compound	space group	functional	λ⟨ω²⟩ (r2SCAN, with any SOC correction) [meV²]	r2SCAN logarithmically averaged phonon energy ħω_log, with the spin-orbit coupling correction if any [meV]
Pd<sub>6</sub>PH<sub>2</sub>	P222<sub>1</sub>, #17	DFT (r2SCAN)	659	21.1
Sc<sub>2</sub>BiO	P4/nmm, #129	Eliashberg theory (on r²SCAN's linear response, with PBEsol's spin-orbit correction)	273	17.8
GeSiTe3	P-31m	Eliashberg theory (on r²SCAN's linear response, with PBEsol's spin-orbit correction)	133	9.3
MnGaSi	I4/mmm, #139	DFT (r2SCAN)	221	20.2